- triclinic F10NbSb [P-1], (001) facet, top layer F, then F and F: r2SCAN+rVV10 surface energy σ 0.12 J m-2
- Ru7IrO16 [Immm], (010) surface, ending in 4 O over Ru7IrO8: r²SCAN surface energy σ 1.32 J m-2
- monoclinic calcium nickel platinum oxide Ca2NiPtO6 [C2/m], (001) facet, top layer half a plane of Ni, then O: r²SCAN surface energy σ 1.42 J m-2
- rhombohedral AgO8S2V [R-3], (10-11) facet, top layer half a plane of VO2, then O: r2SCAN+U surface energy σ 0.54 J m-2
- MnCoP [Pnma], (100) surface, ending in Mn over Co: r²SCAN surface energy σ 1.97 J m-2
- monoclinic indium gallium nitride InGa3N4 [Cm], (010) facet, top layer InGa3N4, then InGa3N4: r²SCAN surface energy σ 1.65 J m-2
- trigonal manganese tin vanadium fluoride MnSnVF6 [P-31c], (10-10) facet, top layer half a plane of Sn2F4, then MnV: r2SCAN+U surface energy σ 0.47 J m-2
- trigonal calcium magnesium arsenide CaMg5As4 [P-3m1], (0001) facet, top layer half a plane of Mg, then As: r²SCAN surface energy σ 0.57 J m-2
- A15 Nb3Te, (111) facet, top layer half a plane of Te, then 3 Nb: r²SCAN surface energy σ 1.87 J m-2
- triclinic strontium gallium oxide Sr3Ga4O9 [P-1], (100) facet, top layer O, then Sr: r²SCAN surface energy σ 0.75 J m-2
- orthorhombic calcium ruthenium iridium germanide Ca2RuIrGe2 [Ibam], (010) facet, top layer Ca, then Ge: r²SCAN surface energy σ 0.48 J m-2
- tetragonal yttrium nickel phosphide YNi2P2 [I4/mmm], (101) facet, top layer P, then Ni: r²SCAN surface energy σ 1.45 J m-2
- MgZrZn3 [Cmcm], (021) surface, ending in Zn (out of ZrZn) over Zr (out of ZrZn) and Zn: r²SCAN surface energy σ 1.55 J m-2
- FeAl2 [Fddd], (111) surface, ending in Al over Al and Fe: r²SCAN surface energy σ 1.92 J m-2
- monoclinic strontium titanium oxide Sr2Ti6O13 [C2/m], (20-1) facet, top layer O, then O and Sr: r2SCAN+U surface energy σ 0.81 J m-2
- cubic gallium bismuth arsenide Ga4BiAs3 [P-43m], (100) facet, top layer half a plane of BiAs, then 2 Ga: r2SCAN+rVV10 surface energy σ 0.85 J m-2
- orthorhombic GeN6Sr7 [Pbcn], (100) facet, top layer Sr, then Sr and N: r²SCAN surface energy σ 0.90 J m-2
- Li2O [Pnma], (101) surface, ending in Li2O over Li: r²SCAN (remark: The electron affinity lies outside the usual range, so it may be wrong) surface energy σ 1.02 J m-2
- ScInW2O8 [P-3m1], (10-12) surface, ending in half a plane of O over O: r2SCAN+U surface energy σ 0.45 J m-2
- orthorhombic copper disulfide [Pnnm], (101) facet, top layer S, then Cu: r²SCAN surface energy σ 0.29 J m-2
- polar orthorhombic hafnia [Pca2_1], (100) facet, top layer O, then O and Hf: r²SCAN surface energy σ 1.70 J m-2
- hexagonal lanthanum magnesium zinc phosphide LaMg2ZnP3 [P6_3/mmc], (0001) facet, top layer half a plane of ZnP, then Mg: r²SCAN surface energy σ 1.09 J m-2
- tetragonal potassium tetrabromopalladate(II) [P4/mmm], (100) facet, top layer half a plane of K, then 2 Br: r2SCAN+rVV10 surface energy σ 0.24 J m-2
- cubic ruthenium hafnium silicide Ru2HfSi [Fm-3m], (110) facet, top layer Ru2HfSi, then Ru2HfSi: r²SCAN surface energy σ 2.39 J m-2
- tetragonal zinc orthotitanate, (100) facet, top layer half a plane of Zn, then 2 O: r²SCAN surface energy σ 1.32 J m-2
- monoclinic antimony sulfide [C2/m], (100) facet, top layer S, then Sb and 2 S: r2SCAN+rVV10 surface energy σ 0.25 J m-2
- tetragonal RuZn3 intermetallic [I4/mmm], (114) facet, top layer RuZn3, then RuZn3: r²SCAN surface energy σ 1.42 J m-2
- monoclinic copper niobium telluride CuNbTe2 [P2_1/m], (001) facet, top layer Cu, then Te: r²SCAN surface energy σ 0.54 J m-2
- Rh2FeSb [I4/mmm], (001) surface, ending in half a plane of FeSb over 2 Rh: r²SCAN surface energy σ 1.44 J m-2
- calcium-ferrite-type CaGa2O4, (100) facet, top layer Ca, then O: r²SCAN surface energy σ 1.48 J m-2
- triclinic C12H8Hg2I4N6 [P-1], (100) facet, top layer I, then H, CH, CH, C, N and Hg: r2SCAN+rVV10 surface energy σ 0.18 J m-2
- rhombohedral CoZrF6 [R-3], (10-14) surface, ending in half a plane of F over half a plane of F and CoZrF2: r2SCAN+U surface energy σ 0.65 J m-2